Simulation summary

orthorhombic ordered Ba$_{0.5}$Sr$_{0.5}$Zr$_{0.5}$Hf$_{0.5}$O$_{3}$ (space group No. 47) by rVV10+U (remark: doubtful) => hole eff. mass (directional harmonic avg.) 1.302 m_0
PbBrI, 2D slab by DFT (r2SCAN) => hole eff. mass (directional harmonic avg.) 1.411 m_0
GeZrO4 (space group Pmmn) by DFT (r2SCAN) => hole eff. mass (directional harmonic avg.) 1.390 m_0
K3TaNb2O9 (space group Amm2) by DFT-PBEsol (remark: doubtful) => hole eff. mass (directional harmonic avg.) 1.474 m_0
β-PbF$_{2}$, -2.4% (001) biaxial strain by vdW-DF (remark: doubtful) => hole eff. mass (directional harmonic avg.) 4.667 m_0
orthorhombic ordered WS$_{1.5}$Te$_{0.5}$ (space group No. 26), -2.4% uniaxial strain parallel to [100] by DFT-PBE => hole eff. mass (directional harmonic avg.) 0.890 m_0
tetragonal RbInS$_{2}$ (space group No. 122), under 1.5 GPa pressure by DFT-PBEsol => hole eff. mass (directional harmonic avg.) 0.665 m_0
trigonal B$_{2}$NP (space group No. 156) by DFT-PBE => hole eff. mass (directional harmonic avg.) 0.328 m_0, shear modulus (VRH average) 185.3 GPa, polycrystalline Young's modulus (Hill) 431.4 GPa, C11 444.1 GPa, C12 94.30 GPa
rhombohedral LiCuCl$_{2}$ (space group No. 166), under 9 GPa pressure by PW91 => hole eff. mass (directional harmonic avg.) 1.431 m_0
tetragonal ordered Sr$_{0.5}$Ca$_{0.5}$ZrO$_{3}$ (space group No. 123) by PBE+U (remark: doubtful) => hole eff. mass (directional harmonic avg.) 1.283 m_0
monoclinic Sc$_{3}$Ga$_{2}$AlN$_{6}$ (space group No. 8), +1.6% (100) biaxial strain by AM05 => hole eff. mass (directional harmonic avg.) 0.812 m_0
rhombohedral PbSc$_{2}$ZrO$_{6}$ (space group No. 155) by DFT (LDA) => hole eff. mass (directional harmonic avg.) 2.860 m_0
Li2SrGeS4 (space group I-42m) by DFT-PBE => hole eff. mass (directional harmonic avg.) 0.751 m_0
Sc4N3F3 (space group C2) by DFT-PBEsol => hole eff. mass (directional harmonic avg.) 2.493 m_0
tetragonal Ca$_{8}$Sb$_{4}$OH$_{2}$ (space group No. 139) by vdW-DF => hole eff. mass (directional harmonic avg.) 0.371 m_0
rhombohedral LuGa$_{2}$AlO$_{6}$ (space group No. 146), in the ScGa$_{2}$AlO$_{6}$ lattice by DFT-PBE (remark: doubtful) => hole eff. mass (directional harmonic avg.) 2.371 m_0